Simulation summary

With DFT (r2SCAN), we obtain for hexagonal PdPtGe [P63mc, no. 186] (remark: metallic, and in good metals electrons carry most of the heat) a Wiedemann–Franz electronic thermal conductivity at room temperature of 100 W/mK, a ratio of bulk to shear moduli (K/G) of 3.14, a speed of longitudinal sound waves of 4.27 km s⁻¹, a speed of sound (transverse waves) of 2.02 km s⁻¹, a mean sound speed of 2.27 km s⁻¹, a Debye temperature of 268 K and a minimum phonon thermal conductivity of 0.73 W/mK. Calculations on hexagonal Hf4GaC2Se [P-6m2, no. 187] with DFT (r2SCAN) (remark: metallic, and in good metals electrons carry most of the heat) yield a Wiedemann–Franz electronic thermal conductivity at room temperature of 39 W/mK, a ratio of bulk to shear moduli (K/G) of 1.34, a speed of longitudinal sound waves of 5.24 km s⁻¹, a speed of sound (transverse waves) of 3.20 km s⁻¹, a mean sound speed of 3.54 km s⁻¹, a Debye temperature of 418 K and a minimum phonon thermal conductivity of 1.0 W/mK. With r2SCAN+rVV10, we obtain for tetragonal Y2SbTe [P4/mmm, no. 123] (remark: metallic, and in good metals electrons carry most of the heat) a r²SCAN Wiedemann-Franz electronic thermal conductivity κel at room temperature of 31 W/mK, a ratio of bulk to shear moduli (K/G) of 1.71, a speed of longitudinal sound waves of 4.47 km s⁻¹, a speed of sound (transverse waves) of 2.56 km s⁻¹, a mean sound speed of 2.84 km s⁻¹, a Debye temperature of 275 K and a minimum phonon thermal conductivity of 0.56 W/mK. Calculations on cubic AgNiTe [F-43m, no. 216] with DFT (r2SCAN) (remark: metallic, and in good metals electrons carry most of the heat) yield a Wiedemann–Franz electronic thermal conductivity at room temperature of 35 W/mK, a ratio of bulk to shear moduli (K/G) of 4.82, a speed of longitudinal sound waves of 3.76 km s⁻¹, a speed of sound (transverse waves) of 1.52 km s⁻¹, a mean sound speed of 1.72 km s⁻¹, a Debye temperature of 192 K and a minimum phonon thermal conductivity of 0.53 W/mK. Calculations on tetragonal LaCoIn5 [P4/mmm, no. 123] with DFT (r2SCAN) (remark: metallic, and in good metals electrons carry most of the heat) yield a Wiedemann–Franz electronic thermal conductivity at room temperature of 48 W/mK, a ratio of bulk to shear moduli (K/G) of 1.71, a speed of longitudinal sound waves of 3.82 km s⁻¹, a speed of sound (transverse waves) of 2.19 km s⁻¹, a mean sound speed of 2.43 km s⁻¹, a Debye temperature of 253 K and a minimum phonon thermal conductivity of 0.56 W/mK. With DFT (r2SCAN), we obtain for trigonal Ti3TaAl2C2 [P3m1, no. 156] (remark: metallic, and in good metals electrons carry most of the heat) a Wiedemann–Franz electronic thermal conductivity at room temperature of 36 W/mK, a ratio of bulk to shear moduli (K/G) of 1.25, a speed of longitudinal sound waves of 7.47 km s⁻¹, a speed of sound (transverse waves) of 4.65 km s⁻¹, a mean sound speed of 5.12 km s⁻¹, a Debye temperature of 634 K and a minimum phonon thermal conductivity of 1.6 W/mK. With DFT (r2SCAN), we obtain for B2 PdIn (remark: metallic, and in good metals electrons carry most of the heat) a Wiedemann–Franz electronic thermal conductivity at room temperature of 71 W/mK, a ratio of bulk to shear moduli (K/G) of 3.82, a speed of longitudinal sound waves of 4.14 km s⁻¹, a speed of sound (transverse waves) of 1.82 km s⁻¹, a mean sound speed of 2.06 km s⁻¹, a Debye temperature of 236 K and a minimum phonon thermal conductivity of 0.64 W/mK. Calculations on hexagonal Mg6InSn [P-6m2, no. 187] with DFT (r2SCAN) (remark: metallic, and in good metals electrons carry most of the heat) yield a Wiedemann–Franz electronic thermal conductivity at room temperature of 51 W/mK, a ratio of bulk to shear moduli (K/G) of 2.71, a speed of longitudinal sound waves of 4.40 km s⁻¹, a speed of sound (transverse waves) of 2.19 km s⁻¹, a mean sound speed of 2.46 km s⁻¹, a Debye temperature of 260 K and a minimum phonon thermal conductivity of 0.62 W/mK. Calculations on tetragonal Ti5Rh [P4/mmm, no. 123] with DFT (r2SCAN) (remark: metallic, and in good metals electrons carry most of the heat) yield a Wiedemann–Franz electronic thermal conductivity at room temperature of 12 W/mK, a ratio of bulk to shear moduli (K/G) of 2.28, a speed of longitudinal sound waves of 5.97 km s⁻¹, a speed of sound (transverse waves) of 3.14 km s⁻¹, a mean sound speed of 3.51 km s⁻¹, a Debye temperature of 411 K and a minimum phonon thermal conductivity of 1.1 W/mK. Calculations on C15 LaRh2 [Fd-3m] with DFT (r2SCAN) (remark: metallic, and in good metals electrons carry most of the heat) yield a Wiedemann–Franz electronic thermal conductivity at room temperature of 26 W/mK, a ratio of bulk to shear moduli (K/G) of 3.23, a speed of longitudinal sound waves of 4.49 km s⁻¹, a speed of sound (transverse waves) of 2.10 km s⁻¹, a mean sound speed of 2.37 km s⁻¹, a Debye temperature of 266 K and a minimum phonon thermal conductivity of 0.69 W/mK. With DFT (r2SCAN), we obtain for MgAl2B6 [P6/mmm] (remark: metallic, and in good metals electrons carry most of the heat) a Wiedemann–Franz electronic thermal conductivity at room temperature of 260 W/mK, a ratio of bulk to shear moduli (K/G) of 1.32, a speed of longitudinal sound waves of 11.1 km s⁻¹, a speed of sound (transverse waves) of 6.84 km s⁻¹, a mean sound speed of 7.55 km s⁻¹, a Debye temperature of 1093 K and a minimum phonon thermal conductivity of 3.3 W/mK. With DFT (r2SCAN), we obtain for tetragonal Ni3Ga2Al [P4/mmm, no. 123] (remark: metallic, and in good metals electrons carry most of the heat) a Wiedemann–Franz electronic thermal conductivity at room temperature of 81 W/mK, a ratio of bulk to shear moduli (K/G) of 2.88, a speed of longitudinal sound waves of 5.70 km s⁻¹, a speed of sound (transverse waves) of 2.78 km s⁻¹, a mean sound speed of 3.12 km s⁻¹, a Debye temperature of 408 K and a minimum phonon thermal conductivity of 1.2 W/mK. With DFT (r2SCAN), we obtain for tetragonal CaZnIn3 [I4mm, no. 107] (remark: metallic, and in good metals electrons carry most of the heat) a Wiedemann–Franz electronic thermal conductivity at room temperature of 57 W/mK, a ratio of bulk to shear moduli (K/G) of 1.79, a speed of longitudinal sound waves of 3.81 km s⁻¹, a speed of sound (transverse waves) of 2.15 km s⁻¹, a mean sound speed of 2.40 km s⁻¹, a Debye temperature of 245 K and a minimum phonon thermal conductivity of 0.53 W/mK. Calculations on tetragonal Nb4Mo [I4/m, no. 87] with DFT (r2SCAN) (remark: metallic, and in good metals electrons carry most of the heat) yield a Wiedemann–Franz electronic thermal conductivity at room temperature of 42 W/mK, a ratio of bulk to shear moduli (K/G) of 5.47, a speed of longitudinal sound waves of 5.16 km s⁻¹, a speed of sound (transverse waves) of 1.98 km s⁻¹, a mean sound speed of 2.24 km s⁻¹, a Debye temperature of 257 K and a minimum phonon thermal conductivity of 0.75 W/mK. Calculations on orthorhombic ScZr2PdCu2Al3 [Amm2, no. 38] with DFT (r2SCAN) (remark: metallic, and in good metals electrons carry most of the heat) yield a Wiedemann–Franz electronic thermal conductivity at room temperature of 16 W/mK, a ratio of bulk to shear moduli (K/G) of 2.00, a speed of longitudinal sound waves of 5.98 km s⁻¹, a speed of sound (transverse waves) of 3.28 km s⁻¹, a mean sound speed of 3.65 km s⁻¹, a Debye temperature of 424 K and a minimum phonon thermal conductivity of 1.1 W/mK. With DFT (r2SCAN), we obtain for tetragonal Co4Pt5 [I4/mmm, no. 139] (remark: metallic, and in good metals electrons carry most of the heat) an electronic thermal conductivity at room temperature from the Wiedemann–Franz law (PBEsol) of 96 W/mK, a ratio of bulk to shear moduli (K/G) of 2.52, a speed of longitudinal sound waves of 4.56 km s⁻¹, a speed of sound (transverse waves) of 2.32 km s⁻¹, a mean sound speed of 2.60 km s⁻¹, a Debye temperature of 325 K and a minimum phonon thermal conductivity of 0.90 W/mK.